First-principles data

* BaYTe2 in P4/mmm: PBEsol B0 47 GPa
* Zn2Pd2La4BC in #139, +2.4% [100] uniaxial strain, lateral dimensions fixed: r2SCAN (remark: without LO-TO splitting) maximum zone-center phonon frequency (no LO-TO splitting) 798 cm^-1
* Rb3AuI2 in Immm: SG4 directional harmonic mean hole mass ⟨1/mh*⟩⁻¹ 3.482 m₀
* Ga2Te3 in #8: LDA V/N 30.1 Å³ per atom
* scheelite VLuO4, pressurized to 20 GPa: HSE06 lowest Γ-point phonon frequency excluding acoustic modes (imaginary reported as negative) 127.4 cm^-1
* face-centered cubic Au, (111) plane strained biaxially by +3%, remaining dimensions unchanged: PBEsol DOS within ~0.2 eV of EF 0.295 states/eV per atom, mean Fermi velocity ⟨vF⟩ 13.14 10⁵ m/s, polarization-averaged intraband plasma energy 8.668 eV, intraband plasma energy for polarisation parallel to the basal plane 8.641 eV, ωp ∥ c 8.721 eV, bulk resistivity × MFP, directional mean 8.700 10⁻¹⁶ Ω m²; vs expt.: unstrained Au (Fm-3m): plasma energy = 9 eV (Drude, interband term separate), plasma energy = 8.89 eV (Drude fit to optical data), plasma energy = 9 eV (approximate, Drude plasma energy)
* Ag4AuSb in #10: HSE03 V/N 18.9 Å³ per atom
* ZnCd2Ca2Te5 in #160: PBEsol average electron effective mass 0.11 m₀